Task: estimate the HISS result for a neutral aluminum vacancy defect (VAl) (next to 9 Al and 3 Cu) in MoCuAl10 [P-1, #2] (36-atom cell).
Answer: N(E) within ~0.4 eV of EF 0.377 states/eV per atom